{"compound": "ordered Hf0.25Zr0.75W2", "space_group": "R3m", "method": "r2SCAN meta-GGA", "real part of the dielectric function at 633 nm": 9.7, "imaginary part of the dielectric function at 633 nm": 32}
{"compound": "CuZn3Al12", "space_group": "P4/mmm", "method": "r2SCAN meta-GGA", "real part of the dielectric function at 633 nm": -31, "imaginary part of the dielectric function at 633 nm": 39}
{"compound": "Ca2AgAu6", "space_group": "P-3m1", "method": "r2SCAN meta-GGA", "real part of the dielectric function at 633 nm": -12, "imaginary part of the dielectric function at 633 nm": 11}
{"compound": "La2Ni2Al", "space_group": "Immm", "method": "r2SCAN meta-GGA", "real part of the dielectric function at 633 nm": -3.2, "imaginary part of the dielectric function at 633 nm": 23}
{"compound": "Ti2Pd2Zn3", "space_group": "C2/m", "method": "r2SCAN meta-GGA", "real part of the dielectric function at 633 nm": -1.8, "imaginary part of the dielectric function at 633 nm": 23}
{"compound": "Rh5Si2B", "space_group": "Pbam", "method": "r2SCAN meta-GGA", "real part of the dielectric function at 633 nm": -4.7, "imaginary part of the dielectric function at 633 nm": 20}
{"compound": "Ba2Pd6InBi", "space_group": "C2/m", "method": "r2SCAN meta-GGA", "real part of the dielectric function at 633 nm": 1.7, "imaginary part of the dielectric function at 633 nm": 20}
{"compound": "Nb2Ni2Ru", "space_group": "P4/mbm", "method": "r2SCAN meta-GGA", "real part of the dielectric function at 633 nm": 15, "imaginary part of the dielectric function at 633 nm": 30}
{"compound": "Hf2Ni3Ag", "space_group": "P4mm", "method": "r2SCAN meta-GGA", "real part of the dielectric function at 633 nm": 9.5, "imaginary part of the dielectric function at 633 nm": 13}
{"compound": "CaY2Zn3", "space_group": "P4/mmm", "method": "r2SCAN meta-GGA", "real part of the dielectric function at 633 nm": -3.1, "imaginary part of the dielectric function at 633 nm": 14}
{"compound": "Ti5PdZn2", "space_group": "I4/mmm", "method": "r2SCAN meta-GGA", "real part of the dielectric function at 633 nm": -3.1, "imaginary part of the dielectric function at 633 nm": 16}
{"compound": "La2RhZn6", "space_group": "P-3m1", "method": "r2SCAN meta-GGA", "real part of the dielectric function at 633 nm": -5.5, "imaginary part of the dielectric function at 633 nm": 21}
{"compound": "La3Pd3Ge8", "space_group": "C2/m", "method": "r2SCAN meta-GGA", "real part of the dielectric function at 633 nm": -0.65, "imaginary part of the dielectric function at 633 nm": 23}
{"compound": "Sc8C3N", "space_group": "R-3m", "method": "r2SCAN meta-GGA", "real part of the dielectric function at 633 nm": 1.8, "imaginary part of the dielectric function at 633 nm": 9.8}
{"compound": "La4PNS2", "space_group": "P2/m", "method": "r2SCAN meta-GGA", "real part of the dielectric function at 633 nm": 2.7, "imaginary part of the dielectric function at 633 nm": 0.90}
{"compound": "Zr2MnZn", "space_group": "P4/mmm", "method": "r2SCAN meta-GGA", "real part of the dielectric function at 633 nm": -0.05, "imaginary part of the dielectric function at 633 nm": 18}